Calculated properties

Formula & Space group & Functional & Real relative permittivity (n² − k²) at 633 nm & Optical dielectric constant (imaginary part, 633 nm) \\
\hline
ScZrPdCu & F-43m & r2SCAN & -4.4 & 7.9 \\
orthorhombic Pd2ScZn10 & Fmmm & r2SCAN & -8.3 & 14 \\